DFT results

compound	symmetry	method	bulk modulus [GPa]	measured
Fe₆Si₂B	P6̄2m	GGA-PBEsol	218	-
Th₂CN₄	P3̄m1	r²SCAN	127	-
AlCo₂Tb₂	Immm	r²SCAN	84	-
ZnCd₂Se₃	Cmc2₁	r²SCAN	55	-
KAlSi3O8	P-1	r²SCAN	64	bulk modulus = 55 GPa (microcline, ultrasonic)
ReMgPb₂O₆	Fm3̄m	r²SCAN	146	-
MnTlTeO₆	P312	r²SCAN	95	-
In₂Ir₂Mg₃	P6₃/mmc	r²SCAN	103	-